Within PBE, In$_{5}$P$_{2}$AsBi$_{2}$ (space group Cm) (remark: doubtful: it includes the strain energy of another functional's geometry) is found to have an energy of formation of -0.08 eV per atom.
Al$_{3}$B$_{5}$P$_{8}$ (space group Pmm2) was studied in rev-vdW-DF2, where its energy of formation equals 0.14 eV per atom.
Within PBEsol, MnCoNi6 (space group P4/mmm) is found to have an energy of formation of -0.03 eV per atom.
Sc$_{6}$Ni$_{16}$Si$_{7}$ G-phase was studied in PBE, where its energy of formation equals -0.76 eV per atom.
Within PET-OMat-S (machine-learned potential), C$_{7}$Sn (space group P3m1) is found to have an energy of formation of 0.91 eV per atom.
Sc$_{2}$Ge$_{2}$Se$_{5}$ (space group P-3m1) was studied in rev-vdW-DF2, where its energy of formation equals -1.03 eV per atom.
Sc$_{2}$GaAlO$_{6}$ (scandium gallium aluminum oxide) (space group R3) was studied in PBE, where its energy of formation equals -2.91 eV per atom.
Within PET-OMat-S (machine-learned potential), FeCoPt$_{2}$B$_{2}$ (iron cobalt platinum boride) (space group Fmm2) is found to have an energy of formation of -0.03 eV per atom.
LaLuTa$_{2}$O$_{8}$ (lanthanum lutetium tantalum oxide) (space group C2) was studied in PBE (remark: doubtful: it includes the strain energy of another functional's geometry), where its energy of formation equals -3.24 eV per atom.
Experiment gives PtS2 (P-3m1) a formation enthalpy of -108.8 kJ/mol. Within MACE-MPA-0 (machine-learned potential), PtS$_{2}$ (platinum sulfide) (space group P-3m1) (remark: doubtful: it includes the strain energy of another functional's geometry) is found to have an energy of formation of -0.29 eV per atom.
Zn$_{2}$GaIn$_{3}$O$_{8}$ (zinc gallium indium oxide) (space group Cm) was studied in SevenNet-l3i5 (machine-learned potential), where its energy of formation equals -1.56 eV per atom.
Within PBE, Mg$_{4}$ZnO$_{5}$ (magnesium zinc oxide) (space group I4/mmm) is found to have an energy of formation of -2.44 eV per atom.
Within r²SCAN+rVV10, TiMo$_{3}$N$_{4}$ (titanium molybdenum nitride) (space group P2/m) (remark: doubtful: it includes the strain energy of another functional's geometry) is found to have an energy of formation of -0.93 eV per atom.
Within PBE, MgZnIn$_{4}$O$_{8}$ (magnesium zinc indium oxide) (space group F-43m) (remark: doubtful: it includes the strain energy of another functional's geometry) is found to have an energy of formation of -1.67 eV per atom.
Within PET-OMat-S (machine-learned potential), GaIn2AsSb2 (space group Imm2) is found to have an energy of formation of -0.14 eV per atom.
Within MACE-MPA-0 (machine-learned potential), intermetallic ScNb$_{2}$ (space group P6$_{3}$/mmc) is found to have an energy of formation of 0.26 eV per atom.